DFT results

| compound | system | method | remark | quadrupole coupling C_Q of ⁶⁷Zn [MHz] | field-gradient asymmetry η |
|---|---|---|---|---|---|
| low-density amorphous InGaZnO4 (5.24 g/cm³) | Zn atom (bonded to 4 O at 1.93 to 2.02 Å) (the higher in coupling of 2 such), undefected host, quenched structure no. 8 | r2SCAN | such values missed their lab check; a learned potential made the glass | -16.8 | 0.80 |